Computed values

α-cristobalite SiO2(101) with 4.9 single silanols per nm², reaction Y-O-H* + LaCp3 → Y-O-La(C5H5)2* + CpH (next cycle's ligand exchange; following O-H* + YCp3 → O-Y(C5H5)2* + CpH and then O-Y(C5H5)2* + H2O → O-Y(C5H5)(OH)* + CpH and then O-Y(C5H5)(OH)* + H2O → O-Y(OH)2* + CpH; the grafted Y is bonded to three O and one OH of the surface), 1.63 nm² cell
functional: r²SCAN+rVV10
remark: a surface group had already gained or lost an atom, unlike in the equation; the starting fragment isn't quite the equation's
highest occupied level of the slab (after the step, with any gaseous product gone, relative to vacuum): -5.21 eV
lowest unoccupied level of the slab (after the step, with any gaseous product gone, relative to vacuum): -1.41 eV
change in the cell's outward dipole (after the step, with any gaseous product gone, from the surface before the step): 0.00 e Å

bare a-Al2O3, etch step CF3I(g) → CF3 (on 1 O) + I (on 1 Al), with the surface's O-Al and O-Al formed, and O-Al parted (CF3I breaking its C-I bond), simulation box with 1.11 nm² in-plane area
functional: r²SCAN+rVV10
remark: one patch of a glass that a learned potential made
highest occupied level of the slab (before the step, relative to vacuum): -7.20 eV
lowest unoccupied level of the slab (before the step, relative to vacuum): -2.90 eV
change in the cell's outward dipole (at the transition state, from the surface before the step): 0.51 e Å